Simulation summary

[HSE06] oxygen vacancy with incorporated chlorine near the interface between amorphous HfO2 and the amorphous SiO2 beneath it, depth in a-HfO2 = 1.2 Å, relative to interface 1 (remark: one site in one model; this method missed its lab check): one third of the trace of the 177Hf hyperfine tensor A, atom with the most spin, charge state 0 = 233.2 MHz
[HSE06] O vacancy near the interface of HfO2/SiO2 on Si(001) (model 2), a-HfO2 region, 2.0 Å from interface 3 (second interface of SiO2 with HfO2), 3-fold coordinated to Hf (remark: one site in one model; this method missed its lab check): one third of the trace of the 177Hf hyperfine tensor A, atom with the most spin, charge state +1 = 323.9 MHz
[HSE06] an O vacancy near the interface of amorphous HfO2 on amorphous Al2O3, 1.9 Å into the amorphous HfO2 from interface 1, at a site bonded to 3 Hf (remark: one site in one model; this method missed its lab check): one third of the trace of the 177Hf hyperfine tensor A, atom with the most spin, charge state +1 = 185.9 MHz